Computed values

formula & space group & functional & energy of formation [eV per atom] \\
\hline
NiUSe$_{3}$ & Pnma, No. 62 & r2SCAN & -1.0 \\